monoclinic RuBiAs (010) [P2$_1$/c, #14], t$_{film}$ = 9.7 Å / vdW-DF2 (remark: doubtful: it includes the strain energy of another functional's geometry) / surface energy per unit area 0.7 J m-2
hexagonal Mg$_2$RuIn (0001) [P6$_3$/mmc, #194], t$_{film}$ = 12.5 Å / rev-vdW-DF2 (remark: doubtful: it includes the strain energy of another functional's geometry) / surface energy per unit area 1.1 J m-2
InGa3PAs3 [R3m], (11-20) surface, 10.1 Å film / PET-MAD-S 1.6+D3(BJ) (machine-learned potential) / surface energy per unit area 0.8 J m-2
orthorhombic Ti$_3$B$_3$N (001) [Cmcm, #63], t$_{film}$ = 4.5 Å / HSE06 (remark: doubtful: it includes the strain energy of another functional's geometry) / surface energy per unit area 3.5 J m-2
tetragonal MnAu$_3$ (100) [I4/mmm, #139], t$_{film}$ = 8.0 Å / r2SCAN / surface energy per unit area 1.2 J m-2
tetragonal Co$_2$CuAl$_3$ (101) [P4/mmm, #123], t$_{film}$ = 8.1 Å / HSE06 (remark: doubtful: it includes the strain energy of another functional's geometry) / surface energy per unit area 1.7 J m-2
trigonal CrWCN (11$\bar{2}$0) [P3m1, #156], t$_{film}$ = 7.0 Å / SCAN+rVV10 (remark: doubtful: it includes the strain energy of another functional's geometry) / surface energy per unit area 3.4 J m-2
VPt [P4/mmm], (110) surface, 13.2 Å film / HSE06 (remark: doubtful: it includes the strain energy of another functional's geometry) / surface energy per unit area 3.0 J m-2
orthorhombic SrIrIn$_2$Ga$_2$ (001) [Pmma, #51], t$_{film}$ = 14.5 Å / r2SCAN / surface energy per unit area 0.8 J m-2
AgCu2Zn3 [P4/mmm], (110) surface, 6.0 Å film / r2SCAN / surface energy per unit area 1.3 J m-2
Ca2LaGa6 [P6/mmm], (10-10) surface, 12.7 Å film / WC (remark: doubtful: it includes the strain energy of another functional's geometry) / surface energy per unit area 1.2 J m-2
Cs2TaI6 [Fm-3m], (111) surface, 6.6 Å film / r2SCAN / surface energy per unit area 0.1 J m-2
tetragonal Y$_3$CuZn$_2$ (110) [P4/mmm, #123], t$_{film}$ = 9.8 Å / WC (remark: doubtful: it includes the strain energy of another functional's geometry) / surface energy per unit area 1.4 J m-2
Nb2FeGa3 [P63/mmc], (10-10) surface, 8.7 Å film / HISS (remark: doubtful: it includes the strain energy of another functional's geometry) / surface energy per unit area 1.8 J m-2
hexagonal MoRu$_4$Co (11$\bar{2}$0) [P$\bar{6}$m2, #187], t$_{film}$ = 5.4 Å / PBEsol / surface energy per unit area 3.3 J m-2
tetragonal Lu$_2$Au$_2$Sn (100) [P4$_2$/mnm, #136], t$_{film}$ = 11.6 Å / PBEsol / surface energy per unit area 1.4 J m-2
hexagonal YbPt$_2$B (11$\bar{2}$0) [P6$_2$22, #180], t$_{film}$ = 8.9 Å / HSE06 (remark: doubtful: it includes the strain energy of another functional's geometry) / surface energy per unit area 1.5 J m-2
rhombohedral Ru$_2$Ni$_3$Cu$_2$ (11$\bar{2}$0) [R$\bar{3}$m, #166], t$_{film}$ = 5.2 Å / r2SCAN / surface energy per unit area 2.4 J m-2
cubic LiBa$_2$RuO$_6$ (110) [Fm$\bar{3}$m, #225], t$_{film}$ = 5.6 Å / SevenNet-0 (machine-learned potential) / surface energy per unit area 0.5 J m-2
cubic Cs$_2$NaTiF$_6$ (110) [Fm$\bar{3}$m, #225], t$_{film}$ = 12.3 Å / PBEsol / surface energy per unit area 0.3 J m-2
B4CO4 [I-4], (110) surface, 4.0 Å film / PBEsol / surface energy per unit area 0.6 J m-2
hexagonal La$_3$PdGa$_3$Ge$_2$ (10$\bar{1}$0) [P$\bar{6}$2m, #189], t$_{film}$ = 6.3 Å / r2SCAN / surface energy per unit area 0.9 J m-2
orthorhombic W$_2$MoCo$_3$ (110) [Pmm2, #25], t$_{film}$ = 4.3 Å / r2SCAN / surface energy per unit area 2.6 J m-2
orthorhombic Bi$_2$SeO$_6$ (110) [Ccce, #68], t$_{film}$ = 8.0 Å / HSE06 / surface energy per unit area 0.1 J m-2
rhombohedral Mo$_3$N$_2$ (10$\bar{1}$1) [R$\bar{3}$m, #166], t$_{film}$ = 7.3 Å / PBEsol / surface energy per unit area 2.8 J m-2
hexagonal Y$_2$IrGa$_3$ (10$\bar{1}$0) [P6$_3$/mmc, #194], t$_{film}$ = 4.7 Å / HSE06 (remark: doubtful: it includes the strain energy of another functional's geometry) / surface energy per unit area 1.2 J m-2
V2Mo13 [P-1], (001) surface, 12.7 Å film / PBEsol / surface energy per unit area 3.6 J m-2
trigonal ordered Cd$_{0.5}$Hg$_{0.5}$S (11$\bar{2}$0) [P3m1, #156], t$_{film}$ = 6.2 Å / r2SCAN (remark: doubtful: it includes the strain energy of another functional's geometry) / surface energy per unit area 0.3 J m-2
orthorhombic ZrNiSi (100) [Imm2, #44], t$_{film}$ = 7.8 Å / MS1 (remark: doubtful: it includes the strain energy of another functional's geometry) / surface energy per unit area 2.3 J m-2
cubic CuTeSe (001) [P2$_1$3, #198], t$_{film}$ = 9.4 Å / BLYP (remark: doubtful: it includes the strain energy of another functional's geometry) / surface energy per unit area -0.2 J m-2
hexagonal MgSc$_2$N (10$\bar{1}$0) [P6$_3$/mmc, #194], t$_{film}$ = 11.1 Å / r²SCAN+rVV10 / surface energy per unit area 1.6 J m-2
La2FeGe4 [Amm2], (110) surface, 7.6 Å film / HSE06 (remark: doubtful: it includes the strain energy of another functional's geometry) / surface energy per unit area 1.0 J m-2